DFT results

r2SCAN + SOC predicts that Rb3K2NpO6 in C2/m has a r²SCAN bandgap including SOC of 1.26 eV. r2SCAN + SOC predicts that C11H24N2O4 in P1 has a r²SCAN bandgap including SOC of 5.52 eV.